Computed values

Formula	Symmetry	System	Functional	Result
Ag5InSn	P4/mmm	gallium incorporated on the tin sublattice (Ga_Sn), 1/4 substitution	PET-OMat-S (machine-learned potential)	substitution energy 0.1 eV
(110)-oriented CaYPt2 surface	Fm-3m	4.9 Å thin film	r2SCAN+SOC	work function 2.8 eV